* Ba3ZnInGe2 [C2/c]: r2SCAN+SOC (remark: doubtful: it includes the strain energy of another functional's geometry) formation energy from the elements -0.60 eV per atom
* monoclinic Y2O3 [C2/m]: LDA (remark: doubtful: it includes the strain energy of another functional's geometry) formation energy from the elements -4.04 eV per atom [measured: Y2O3 (C-type, Ia-3): formation enthalpy -1905 kJ/mol]